{"compound": "the gas-phase protolysis Ni(tmeda)ClF + HF → Ni(tmeda)F2 + HCl", "system": "tmeda: tetramethylethylenediamine", "method": "ωB97X-D3(BJ)", "r_Ni–F (new bond in product 1) [Å]": 1.85, "Ni–F Mayer bond order in the first product (new bond)": 0.68, "charge on Ni in the first product from Hirshfeld population analysis [e]": 0.36, "length of the newly formed H–Cl bond in the second product [Å]": 1.28, "H–Cl Mayer bond order in the second product (new bond)": 0.99}